Si(111) capped by a monolayer of H, one on each topmost Si, etch step H(g) → H (on its neighbour Si), with none of the surface's bonds parted (the first reaction of H• near the Si-Si back bond of (*Si)3SiH), 1.15 nm² cell by r2SCAN+rVV10 => length of the newly formed Si-H bond in the product 1.59 Å